DFT results

Calculations on GeTe2 (space group P-3m1) with r2SCAN+rVV10 yield a lowest Γ-point phonon frequency excluding acoustic modes (imaginary reported as negative) of 108.3 cm⁻¹.

Calculations on Ba2TaSnO6 (space group P4/mmm) (ε_[110] = +0.75%, uniaxial) with DFT-HSE06 (remark: without LO-TO splitting) yield a top zone-centre optical mode of 643 cm⁻¹.

Calculations on NaLaRuH6 (space group F-43m) with evGW0@r2SCAN yield a computed band gap Eg of 3.9 eV.

With DFT-PBEsol, we obtain for ordered In2.5Ga0.5S4 (space group I-4) (under an applied pressure of 6 GPa) a computed band gap Eg of 0.0 eV.

Calculations on CsLiHgF6 (space group P312) with PET-MAD-S 1.6 (machine-learned potential) yield a bulk modulus B of 26 GPa.

With PET-OMAD-S+D3(BJ) (machine-learned potential), we obtain for KRbNa2S2 (space group P4mm) a bulk modulus B of 28 GPa.

Calculations on La2Au3Si (space group Pmm2) with PET-OMAD-S (machine-learned potential) (remark: doubtful: it relaxed to a cell whose proportions differ from the given one's by over 8%) yield a lowest Γ-point phonon frequency excluding acoustic modes (imaginary reported as negative) of 50.07 cm⁻¹.

With DFT-HSE06, we obtain for TaPt2Ag (space group I4/mmm) an elastic constant C13 of 197.4 GPa, an elastic constant C33 of 383.5 GPa, an elastic constant C44 of 122.9 GPa, a ν (Hill average) of 0.333, a speed of sound (longitudinal, polycrystalline) of 4.530 km s⁻¹ and an isotropic aggregate VS of 2.265 km s⁻¹.

With Stillinger-Weber (force field), we obtain for Hg3ZnSTe3 (space group R3m) (+1.2% biaxial strain parallel to (11-20)) an E_strain of 1.979 meV per atom and an average in-plane normal stress (+ tensile, − compressive) of 0.879 GPa.

Calculations on ordered Ba2Zn0.5Cd0.5 (space group Cmmm) (-3% biaxial strain parallel to (001)) with DFT-HSE06 yield a computed band gap Eg of 0.0 eV.

With PBEsol+D3(BJ), we obtain for Al4PAs3 (space group P-4m2) a hole conductivity effective mass (directional harmonic mean) of 0.287 m0, a GH of 40.86 GPa, an aggregate Young's modulus Y (VRH) of 104.8 GPa, an elastic constant C11 of 143.6 GPa and an elastic constant C12 of 35.57 GPa.

With rVV10, we obtain for CaLaIn4 (space group Imm2) (remark: doubtful: it includes the strain energy of another functional's geometry) a heat of formation of -0.4 eV per atom.

Calculations on Ir5Co (space group P4/mmm) with PBEsol+SOC yield a magnetization M of 0.2 μ_B/atom.

With DFT-HSE06, we obtain for VPbO2 (space group R-3m) (+2% uniaxial strain along [11-20]) a magnetization M of 0.5 μ_B/atom.

Calculations on Sn3Pb3C4Ge2 (space group Cm) with BEEF-vdW yield a heat of formation of 0.9 eV per atom.

Calculations on SnIn2Se4 (space group R-3m) with DFT-r2SCAN yield a D(E) averaged from about 0.2 eV below to about 0.2 eV above EF of 0.069 states/eV per atom.

Calculations on Sr3CaGa2 (space group P4/mmm) with DFT-PBEsol (remark: without LO-TO splitting) yield a top zone-centre optical mode of 132 cm⁻¹.

Calculations on Pt2CuIn (space group Fm-3m) with DFT-PBEsol (remark: doubtful: the cell is unstable against strain in DFT) yield an elastic constant C11 of 130.5 GPa, an elastic constant C12 of 223.4 GPa and an elastic constant C44 of 79.65 GPa.

Calculations on VAu (space group P2/m) with SevenNet-l3i5 (machine-learned potential) yield a heat of formation of 0.1 eV per atom.

Calculations on Ti6Co4CuAg (space group I4/mmm) with DFT-PBEsol yield an atomic volume of 14 Å³/atom.

With DFT-HSE06, we obtain for Sc2S (space group P-3m1) ([1-100] axis strained by +3.6%, remaining dimensions unchanged) a D(E) averaged from about 0.2 eV below to about 0.2 eV above EF of 0.852 states/eV per atom, an average band velocity magnitude at EF of 2.846 10⁵ m/s, an E_strain of 11.46 meV per atom and a uniaxial normal stress (compression negative) of 4.921 GPa.

Calculations on Sr2Sc2O5 (space group C2/m) with DFT-HSE06 yield a computed smallest valence-to-conduction band gap at the same k-point of 5.295 eV.

With MACE-MPA-0 (machine-learned potential), we obtain for TaVCu6Zn4 (space group I4/mmm) an isotropic aggregate VS of 2.128 km s⁻¹ and a Debye temperature from elastic constants of 300.9 K.

With r2SCAN+rVV10, we obtain for SnPbZn2SeTe3 (space group Pm) a conduction-band effective mass of 0.24 m0.

With M06, we obtain for GaAlBSb3 (space group Imm2) a computed band gap Eg of 1.2 eV.

With GW (G0W0@PBE), we obtain for rock-salt MgSe (space group Fm-3m) (+3.6% shear strain between [110] and [001]) a computed band gap Eg of 2.8 eV. In experiments on unstrained MgSe (zincblende, F-43m), the band gap is 4.0 eV.

With DFT-r2SCAN, we obtain for BaMg2AgZn (space group I4mm) an a-axis length of 4.598 angstrom, a c lattice constant of 12.44 angstrom, a density of 4.535 g/cm3 and an average nearest-neighbor distance of 2.968 angstrom.

Calculations on BaIn2Ga2 (space group I4/mmm) with HSEsol+SOC yield a lowest Γ-point phonon frequency excluding acoustic modes (imaginary reported as negative) of 28.00 cm⁻¹.

With DFT-HSE06, we obtain for Sc2AgAl (space group Cmcm) a heat of formation of -0.4 eV per atom.

With MACE-MPA-0 (machine-learned potential), we obtain for MgYNO (space group P4/mmm) an elastic constant C44 of 115.8 GPa, a ν (Hill average) of 0.205, a speed of sound (longitudinal, polycrystalline) of 8.119 km s⁻¹, an isotropic aggregate VS of 4.948 km s⁻¹ and a Debye temperature from elastic constants of 696.8 K.

With DFT-r2SCAN, we obtain for LiMgBO3 (space group P-1) (constrained to the LiCdBO3 lattice) a total (electronic + ionic) dielectric constant of 9.

Calculations on Sr3P2 (space group P-3m1) with DFT-r2SCAN (remark: doubtful: it relaxed to a cell whose proportions differ from the given one's by over 8%) yield a lowest Γ-point phonon frequency excluding acoustic modes (imaginary reported as negative) of 95.20 cm⁻¹.